Simulation summary

With r2SCAN meta-GGA, we obtain for Li4O [P6/mmm] a magnetic moment per atom of 0.0 μ_B/atom. Calculations on BiGaTiS5 [C2/m] with r2SCAN+rVV10 yield a magnetic moment per atom of 0.0 μ_B/atom.